Within PBEsol, Sr2NiSeO6 in I4/m, no. 87 (remark: not the ground state) is found to have a cell volume per atom of 11.4 Å³ per atom.
TaCuAl in Imma, no. 74 was studied in MACE-MPA-0 (machine-learned potential), where its cell volume per atom equals 14.4 Å³ per atom.
Within EAM (force field), Ta7W in Cmmm, no. 65 (uniaxial strain ε = +1% along [100]) is found to have a cell volume per atom of 17.7 Å³ per atom.
Within PET-OMAD-S (machine-learned potential), CsRbBrI in P4/mmm, no. 123 (uniaxial strain ε = -2% along [100]) is found to have a cell volume per atom of 48.3 Å³ per atom.